{"compound": "trigonal Ge₆SSe₄Te", "space_group": "P3m1", "system": "neutral sulfur antisite on the selenium site (SSe) (site 2 of 4), calculated in a cell of 36 atoms", "method": "r2SCAN", "calculated widest gap near the Fermi level [eV]": 0.329, "calculated gap between filled and empty levels [eV]": 0.329}
{"compound": "tetragonal Sr₂PoS", "space_group": "P4/mmm", "method": "PBEsol", "volume [Å³/atom]": 33.0}
{"compound": "tetragonal LaAuZn₂In (100) surface", "space_group": "I4̄m2", "system": "8.7 Å thick", "method": "r2SCAN", "mean distance to the nearest neighbour [Å]": 2.684, "distance between the film's outermost nuclei [Å]": 7.031, "shortest distance between two atoms [Å]": 2.379}
{"compound": "tetragonal Rb₂TeBr₄I₂", "space_group": "I4/m", "system": "neutral tellurium vacancy (VTe), 36-atom cell, chemical potentials of the pure elements", "method": "HSE06", "remark": "doubtful: it includes the strain energy of another functional's geometry", "formation energy [eV]": 2.24}